Calculated properties

Boltzmann equation in r2SCAN run on BiPtS (No. 198) finished: proportion of κL due to wave-like phonon tunnelling at 300 K (Boltzmann equation, r2SCAN) = 4.44 %, mean phonon Γ/ω (r2SCAN, 300 K) = 2.2 %
DFT-r2SCAN run on NbPt6Ga (Fm-3m) finished: net magnetic moment μ = 0.0 μB per atom